Computed values

Sn3Ge3Pb2 (R3m); PBEsol; density of states within about 0.4 eV of the Fermi level 0.158 states/eV per atom
Zn₅Ag₃Al₄ (Cm, no. 8); SOGGA; density of states within about 0.4 eV of the Fermi level 0.264 states/eV per atom
Cd3Al2O6 (I4/mmm), at 6 GPa; BLYP; density of states within about 0.4 eV of the Fermi level 0.060 states/eV per atom
Pt₄Al₃Ga (Im3̄m, no. 229); r2SCAN; density of states within about 0.4 eV of the Fermi level 0.322 states/eV per atom; highest zone-centre vibration of the computed cell 272.7 cm⁻¹